1. Al3 O7 Sr1 Y1 in Cmm2: r2SCAN+U, at the ground state's structure predicted Ce³⁺ 5d level position below the host CBM 0.64 eV
2. Rb2LiGdH6 in Fm-3m: r2SCAN+U, at the ground state's structure predicted Ce³⁺ 5d level position below the host CBM 0.47 eV